Computed values

According to the Bethe-Salpeter equation (on r²SCAN's bands), RbLaS2 (R-3m) (gap: G0W0) has a BSE binding energy of the lowest singlet exciton of 0.530 eV, an energy of the first bright exciton relative to the lowest singlet exciton of 0.000 meV, an offset above S_1 of the lowest singlet exciton that is not optically dark of 0.000 meV, a total oscillator strength of the lowest bright exciton of 0.18 per nm³, a first bright exciton's oscillator strength in its most strongly absorbed polarisation of 0.3 per nm³ and a singlet–triplet exchange splitting of the lowest exciton of 136.9 meV.